First-principles data

At the optB88-vdW//r2SCAN+rVV10 level, the reaction Co(iPr-amd)2 → C16H33CoN4* + H* (by C-H scission; Co(iPr-amd)2 = bis(N,N'-diisopropylacetamidinato)cobalt) on bare Cu(111) slab (lateral cell area: 1.48 nm²) (remark: not checked against measurements) shows a reaction energy before product desorption, relative to the separated reactants of -1.46 eV.